Calculated properties

Calculations on Tl3SCl (C2/m) with r²SCAN+rVV10 (remark: without LO-TO splitting) yield a top zone-centre optical mode of 200 cm-1. Calculations on Na2Al2OSe3 (C2) with r²SCAN+D4 yield a formation energy from the elements of -1.6 eV/atom. Calculations on CoPdSi (F-43m) with PBEsol yield a stiffness matrix element C44 of 49.10 GPa, a Poisson's ratio (Voigt–Reuss–Hill average) of 0.348, a longitudinal wave speed cL in a polycrystal of 5.954 km/s, a transverse elastic wave velocity in the polycrystal of 2.872 km/s and a ΘD (elastic) of 404.9 K. Calculations on AlHfBi (P4/nmm) with PBEsol (remark: without LO-TO splitting) yield a top zone-centre optical mode of 266 cm-1. With rVV10, we obtain for ZrNb2ReS8 (P3m1) (+1.6% biaxial strain parallel to (0001), zero out-of-plane strain) a mean nearest-neighbour distance of 2.522 Å, a minimum first-shell distance around Re of 2.461 Å and a first-shell Re bond distance (max.) of 2.463 Å. With r²SCAN, we obtain for Tl4H3F (I4/mmm) (with the lattice vectors of K4H3F) (remark: without LO-TO splitting) a top zone-centre optical mode of 424 cm-1. With SevenNet-l3i5 (machine-learned potential), we obtain for WNb (P21/m) an atomic volume of 17 Å3/atom. With HSE06, we obtain for BaMg2Cu2 (I4/mmm) (+1.5% uniaxial strain parallel to [001]) an electronic DOS in a window of about ±0.2 eV centered on the Fermi energy of 0.461 states/eV per atom and a uniaxial stress σ (positive in tension) of 0.438 GPa.